First-principles data

1. Cu [Fm-3m], free-standing 1.68 nm diameter [100] nanowire, 69 atoms per repeat, 300 K, current along the wire: DFT (r2SCAN) (remark: not checked against measurements; the k-mesh may miscount a channel) ballistic Landauer conductance 26.8 G₀, Sharvin conductance per unit area 0.940 ×10¹⁵ S/m², ballistic conductance per area normalized to the bulk value 0.850, (σ/τ)/(σ/τ)_bulk at equal constant τ 0.678
2. Ir [Fm-3m], free-standing 0.45 nm diameter [110] nanowire, 3 atoms per repeat, 300 K, current along the wire: RPBE on rescaled r²SCAN geometries (remark: not checked against measurements; the relaxation wasn't fully converged; functionals differ widely on its moments) ballistic conductance for a Fermi level shift of -0.2 eV 3.42 G₀, ballistic conductance for a Fermi level shift of -0.1 eV 3.94 G₀, ballistic conductance for a Fermi level shift of +0.1 eV 3.85 G₀, ballistic conductance for a Fermi level shift of +0.2 eV 4.23 G₀
3. PtAl [P213], free-standing 1.46 nm diameter [111] nanowire, 98 atoms per repeat, as Al49Pt49, 300 K, current along the wire: DFT (r2SCAN) (remark: not checked against measurements; the k-mesh may miscount a channel) ballistic conductance for a Fermi level shift of -0.2 eV 6.84 G₀, ballistic conductance for a Fermi level shift of -0.1 eV 6.97 G₀, ballistic conductance for a Fermi level shift of +0.1 eV 5.80 G₀, ballistic conductance for a Fermi level shift of +0.2 eV 7.30 G₀
4. Rh1 Si1 [P2$_{1}$3], freestanding [110]-oriented nanowire, 0.44 nm in diameter,, 8-atom Rh$_{4}$Si$_{4}$ repeat unit, axial transport at 300 K: PBEsol on rescaled r²SCAN geometries (remark: not checked against measurements; partly reconstructed from the ideal cut) ballistic Landauer conductance 1.28 G₀, Sharvin conductance per unit area 0.641 ×10¹⁵ S/m², ballistic conductance per area normalized to the bulk value 6.37, (σ/τ)/(σ/τ)_bulk at equal constant τ 8.66
5. Au [Fm-3m], freestanding [110]-oriented nanowire, 1.33 nm in diameter,, 23 atoms/cell, 300 K, I ∥ wire axis: RPBE on rescaled r²SCAN geometries (remark: not checked against measurements) ballistic conductance for a Fermi level shift of -0.2 eV 16.8 G₀, ballistic conductance for a Fermi level shift of -0.1 eV 17.0 G₀, ballistic conductance for a Fermi level shift of +0.1 eV 16.4 G₀, ballistic conductance for a Fermi level shift of +0.2 eV 16.6 G₀
6. Mo1 P1 [P-6m2], freestanding [2-1-10]-oriented nanowire, 1.21 nm in diameter,, 26-atom Mo$_{13}$P$_{13}$ repeat unit, axial transport at 300 K: DFT (r2SCAN) (remark: not checked against measurements; magnetic here, unlike the bulk, perhaps spuriously; functionals differ widely on its moments; the k-mesh may miscount a channel) ballistic Landauer conductance 5.77 G₀, Sharvin conductance per unit area 0.386 ×10¹⁵ S/m², ballistic conductance per area normalized to the bulk value 0.644, (σ/τ)/(σ/τ)_bulk at equal constant τ 0.306, majority-spin fraction of the ballistic conductance 39 %
7. RuSi [Pm-3m], free-standing 0.43 nm diameter [111] nanowire, 6 atoms per repeat, as Ru3Si3, 300 K, current along the wire: DFT (r2SCAN) (remark: not checked against measurements; magnetic here, unlike the bulk, perhaps spuriously) ballistic Landauer conductance 2.08 G₀, Sharvin conductance per unit area 1.09 ×10¹⁵ S/m², ballistic conductance per area normalized to the bulk value 2.51, (σ/τ)/(σ/τ)_bulk at equal constant τ 1.43, majority-spin fraction of the ballistic conductance 48 %
8. Pt [Fm-3m], freestanding [100]-oriented nanowire, 0.44 nm in diameter,, 4 atoms/cell, 300 K, I ∥ wire axis: DFT (PBEsol) (remark: not checked against measurements) ballistic Landauer conductance 3.97 G₀, Sharvin conductance per unit area 2.01 ×10¹⁵ S/m², ballistic conductance per area normalized to the bulk value 0.918, (σ/τ)/(σ/τ)_bulk at equal constant τ 0.711, majority-spin fraction of the ballistic conductance 50 %
9. As1 Nb1 [I4$_{1}$md], freestanding [110]-oriented nanowire, 0.8 nm in diameter,, 14-atom Nb$_{7}$As$_{7}$ repeat unit, axial transport at 300 K: PBEsol + non-self-consistent spin-orbit coupling on rescaled r²SCAN geometries (remark: not checked against measurements; partly reconstructed from the ideal cut) ballistic conductance for a Fermi level shift of -0.2 eV 2.65 G₀, ballistic conductance for a Fermi level shift of -0.1 eV 2.72 G₀, ballistic conductance for a Fermi level shift of +0.1 eV 2.72 G₀, ballistic conductance for a Fermi level shift of +0.2 eV 2.85 G₀
10. Mo2N [I41/amd], free-standing 0.48 nm diameter [001] nanowire, 12 atoms per repeat, as Mo8N4, 300 K, current along the wire: RPBE on rescaled r²SCAN geometries (remark: not checked against measurements) ballistic Landauer conductance 2.74 G₀, Sharvin conductance per unit area 1.16 ×10¹⁵ S/m², ballistic conductance per area normalized to the bulk value 1.34, (σ/τ)/(σ/τ)_bulk at equal constant τ 1.57, majority-spin fraction of the ballistic conductance 61 %
11. Al1 Rh1 [Pm-3m], freestanding [111]-oriented nanowire, 1.33 nm in diameter,, 54-atom Al$_{27}$Rh$_{27}$ repeat unit, axial transport at 300 K: RPBE on rescaled r²SCAN geometries (remark: not checked against measurements) ballistic conductance for a Fermi level shift of -0.2 eV 5.29 G₀, ballistic conductance for a Fermi level shift of -0.1 eV 5.03 G₀, ballistic conductance for a Fermi level shift of +0.1 eV 6.82 G₀, ballistic conductance for a Fermi level shift of +0.2 eV 4.26 G₀
12. Os [P6$_{3}$/mmc], freestanding [2-1-10]-oriented nanowire, 0.63 nm in diameter,, 6 atoms/cell, 300 K, I ∥ wire axis: RPBE on rescaled r²SCAN geometries (remark: not checked against measurements) ballistic Landauer conductance 5.20 G₀, Sharvin conductance per unit area 1.29 ×10¹⁵ S/m², ballistic conductance per area normalized to the bulk value 1.10, (σ/τ)/(σ/τ)_bulk at equal constant τ 0.470
13. Rh [Fm-3m], freestanding [111]-oriented nanowire, 1.06 nm in diameter,, 42 atoms/cell, 300 K, I ∥ wire axis: PBEsol on rescaled r²SCAN geometries (remark: not checked against measurements; functionals differ widely on its moments; the k-mesh may miscount a channel) ballistic conductance for a Fermi level shift of -0.2 eV 8.41 G₀, ballistic conductance for a Fermi level shift of -0.1 eV 7.10 G₀, ballistic conductance for a Fermi level shift of +0.1 eV 6.63 G₀, ballistic conductance for a Fermi level shift of +0.2 eV 6.53 G₀
14. Si2 W1 [I4/mmm], freestanding [100]-oriented nanowire, 0.8 nm in diameter,, 12-atom W$_{4}$Si$_{8}$ repeat unit, axial transport at 300 K: DFT (r2SCAN) (remark: not checked against measurements; very sensitive to the Fermi level) ballistic conductance for a Fermi level shift of -0.2 eV 4.83 G₀, ballistic conductance for a Fermi level shift of -0.1 eV 2.21 G₀, ballistic conductance for a Fermi level shift of +0.1 eV 3.82 G₀, ballistic conductance for a Fermi level shift of +0.2 eV 2.98 G₀
15. N1 Ta1 [P-6m2], freestanding [2-1-10]-oriented nanowire, 0.75 nm in diameter,, 12-atom Ta$_{6}$N$_{6}$ repeat unit, axial transport at 300 K: RPBE on rescaled r²SCAN geometries (remark: not checked against measurements; functionals differ widely on its moments) ballistic Landauer conductance 4.10 G₀, Sharvin conductance per unit area 0.709 ×10¹⁵ S/m², ballistic conductance per area normalized to the bulk value 17.1, (σ/τ)/(σ/τ)_bulk at equal constant τ 17.5, majority-spin fraction of the ballistic conductance 51 %
16. Al1 Ir1 [Pm-3m], freestanding [110]-oriented nanowire, 0.8 nm in diameter,, 16-atom Al$_{8}$Ir$_{8}$ repeat unit, axial transport at 300 K: RPBE on rescaled r²SCAN geometries (remark: not checked against measurements) ballistic Landauer conductance 4.33 G₀, Sharvin conductance per unit area 0.646 ×10¹⁵ S/m², ballistic conductance per area normalized to the bulk value 2.01, (σ/τ)/(σ/τ)_bulk at equal constant τ 1.53
17. Ni1 Si1 [Pnma], freestanding [100]-oriented nanowire, 0.64 nm in diameter,, 14-atom Ni$_{7}$Si$_{7}$ repeat unit, axial transport at 300 K: RPBE on rescaled r²SCAN geometries (remark: not checked against measurements; partly reconstructed from the ideal cut; functionals differ widely on its moments) ballistic conductance for a Fermi level shift of -0.2 eV 1.31 G₀, ballistic conductance for a Fermi level shift of -0.1 eV 1.39 G₀, ballistic conductance for a Fermi level shift of +0.1 eV 1.06 G₀, ballistic conductance for a Fermi level shift of +0.2 eV 1.00 G₀
18. TaAs [I41md], free-standing 1.64 nm diameter [100] nanowire, 42 atoms per repeat, as Ta21As21, 300 K, current along the wire: DFT (r2SCAN) (remark: not checked against measurements; partly reconstructed from the ideal cut; magnetic here, unlike the bulk, perhaps spuriously; functionals differ widely on its moments; its moments gain little, and may vanish with more k-points; the k-mesh may miscount a channel) ballistic conductance for a Fermi level shift of -0.2 eV 4.06 G₀, ballistic conductance for a Fermi level shift of -0.1 eV 3.30 G₀, ballistic conductance for a Fermi level shift of +0.1 eV 4.63 G₀, ballistic conductance for a Fermi level shift of +0.2 eV 5.31 G₀
19. NbP [I41md], free-standing 0.78 nm diameter [100] nanowire, 10 atoms per repeat, as Nb5P5, 300 K, current along the wire: DFT (r2SCAN) (remark: not checked against measurements) ballistic conductance for a Fermi level shift of -0.2 eV 4.41 G₀, ballistic conductance for a Fermi level shift of -0.1 eV 2.47 G₀, ballistic conductance for a Fermi level shift of +0.1 eV 3.98 G₀, ballistic conductance for a Fermi level shift of +0.2 eV 4.01 G₀
20. Al1 Co1 [Pm-3m], freestanding [111]-oriented nanowire, 0.64 nm in diameter,, 14-atom Al$_{7}$Co$_{7}$ repeat unit, axial transport at 300 K: RPBE on rescaled PBEsol geometries (remark: not checked against measurements) ballistic conductance for a Fermi level shift of -0.2 eV 3.42 G₀, ballistic conductance for a Fermi level shift of -0.1 eV 2.50 G₀, ballistic conductance for a Fermi level shift of +0.1 eV 4.74 G₀, ballistic conductance for a Fermi level shift of +0.2 eV 4.82 G₀
21. Ru [P63/mmc], free-standing 0.49 nm diameter [0001] nanowire, 6 atoms per repeat, 300 K, current along the wire: PBEsol on rescaled r²SCAN geometries (remark: not checked against measurements) ballistic Landauer conductance 3.92 G₀, Sharvin conductance per unit area 1.61 ×10¹⁵ S/m², ballistic conductance per area normalized to the bulk value 0.952, (σ/τ)/(σ/τ)_bulk at equal constant τ 0.595, majority-spin fraction of the ballistic conductance 39 %
22. TiN [Fm-3m], free-standing 1.19 nm diameter [100] nanowire, 50 atoms per repeat, as Ti25N25, 300 K, current along the wire: DFT (r2SCAN) (remark: not checked against measurements) ballistic Landauer conductance 16.5 G₀, Sharvin conductance per unit area 1.14 ×10¹⁵ S/m², ballistic conductance per area normalized to the bulk value 1.02, (σ/τ)/(σ/τ)_bulk at equal constant τ 0.840
23. CoSi2 [Fm-3m], free-standing 1.2 nm diameter [100] nanowire, 48 atoms per repeat, as Co16Si32, 300 K, current along the wire: RPBE on rescaled r²SCAN geometries (remark: not checked against measurements; functionals differ widely on its moments; its moments gain little, and may vanish with more k-points) ballistic Landauer conductance 4.33 G₀, Sharvin conductance per unit area 0.290 ×10¹⁵ S/m², ballistic conductance per area normalized to the bulk value 0.368, (σ/τ)/(σ/τ)_bulk at equal constant τ 0.124
24. Mo [Im-3m], free-standing 0.6 nm diameter [110] nanowire, 8 atoms per repeat, 300 K, current along the wire: DFT (r2SCAN) (remark: not checked against measurements; magnetic here, unlike the bulk, perhaps spuriously; functionals differ widely on its moments; another spin state competes; the k-mesh may miscount a channel) ballistic conductance for a Fermi level shift of -0.2 eV 3.70 G₀, ballistic conductance for a Fermi level shift of -0.1 eV 2.05 G₀, ballistic conductance for a Fermi level shift of +0.1 eV 1.94 G₀, ballistic conductance for a Fermi level shift of +0.2 eV 2.78 G₀
25. IrSi [Pnma], free-standing 0.42 nm diameter [001] nanowire, 6 atoms per repeat, as Ir3Si3, 300 K, current along the wire: RPBE on rescaled r²SCAN geometries (remark: not checked against measurements; partly reconstructed from the ideal cut; gapped, so only thermal carriers conduct and the value is very unsure) ballistic Landauer conductance 0.0315 G₀, Sharvin conductance per unit area 0.0177 ×10¹⁵ S/m², ballistic conductance per area normalized to the bulk value 0.0545, (σ/τ)/(σ/τ)_bulk at equal constant τ 0.0202
26. Ag [Fm-3m], freestanding [100]-oriented nanowire, 0.87 nm in diameter,, 14 atoms/cell, 300 K, I ∥ wire axis: RPBE on rescaled r²SCAN geometries (remark: not checked against measurements) ballistic conductance for a Fermi level shift of -0.2 eV 4.07 G₀, ballistic conductance for a Fermi level shift of -0.1 eV 5.16 G₀, ballistic conductance for a Fermi level shift of +0.1 eV 7.91 G₀, ballistic conductance for a Fermi level shift of +0.2 eV 7.71 G₀
27. Al3Sc [Pm-3m], free-standing 0.61 nm diameter [111] nanowire, 12 atoms per repeat, as Al9Sc3, 300 K, current along the wire: RPBE on rescaled r²SCAN geometries (remark: not checked against measurements; functionals differ widely on its moments) ballistic conductance for a Fermi level shift of -0.2 eV 3.39 G₀, ballistic conductance for a Fermi level shift of -0.1 eV 2.39 G₀, ballistic conductance for a Fermi level shift of +0.1 eV 2.69 G₀, ballistic conductance for a Fermi level shift of +0.2 eV 4.53 G₀
28. Si2 Ti1 [Fddd], freestanding [010]-oriented nanowire, 0.57 nm in diameter,, axes chosen so that a < b < c, 15-atom Ti$_{5}$Si$_{10}$ repeat unit, axial transport at 300 K: DFT (r2SCAN) (remark: not checked against measurements; partly reconstructed from the ideal cut) ballistic conductance for a Fermi level shift of -0.2 eV 0.941 G₀, ballistic conductance for a Fermi level shift of -0.1 eV 0.274 G₀, ballistic conductance for a Fermi level shift of +0.1 eV 0.171 G₀, ballistic conductance for a Fermi level shift of +0.2 eV 1.41 G₀
29. Si1 Ti1 [Pnma], freestanding [010]-oriented nanowire, 0.56 nm in diameter,, 6-atom Ti$_{3}$Si$_{3}$ repeat unit, axial transport at 300 K: DFT (r2SCAN) (remark: not checked against measurements; magnetic here, unlike the bulk, perhaps spuriously) ballistic Landauer conductance 0.973 G₀, Sharvin conductance per unit area 0.309 ×10¹⁵ S/m², ballistic conductance per area normalized to the bulk value 1.23, (σ/τ)/(σ/τ)_bulk at equal constant τ 0.671, majority-spin fraction of the ballistic conductance 0.0 %
30. Al [Fm-3m], freestanding [100]-oriented nanowire, 1.27 nm in diameter,, 32 atoms/cell, 300 K, I ∥ wire axis: RPBE on rescaled r²SCAN geometries (remark: not checked against measurements) ballistic conductance for a Fermi level shift of -0.2 eV 17.7 G₀, ballistic conductance for a Fermi level shift of -0.1 eV 20.0 G₀, ballistic conductance for a Fermi level shift of +0.1 eV 23.0 G₀, ballistic conductance for a Fermi level shift of +0.2 eV 17.9 G₀
31. Mo3 Si1 [Pm-3n], freestanding [100]-oriented nanowire, 0.55 nm in diameter,, 8-atom Mo$_{6}$Si$_{2}$ repeat unit, axial transport at 300 K: PBEsol on rescaled r²SCAN geometries (remark: not checked against measurements; very sensitive to the Fermi level) ballistic Landauer conductance 2.03 G₀, Sharvin conductance per unit area 0.667 ×10¹⁵ S/m², ballistic conductance per area normalized to the bulk value 0.823, (σ/τ)/(σ/τ)_bulk at equal constant τ 0.707, majority-spin fraction of the ballistic conductance 49 %
32. W [Im-3m], freestanding [111]-oriented nanowire, 1.65 nm in diameter,, 37 atoms/cell, 300 K, I ∥ wire axis: DFT (r2SCAN) (remark: not checked against measurements) ballistic Landauer conductance 27.7 G₀, Sharvin conductance per unit area 0.999 ×10¹⁵ S/m², ballistic conductance per area normalized to the bulk value 1.20, (σ/τ)/(σ/τ)_bulk at equal constant τ 0.806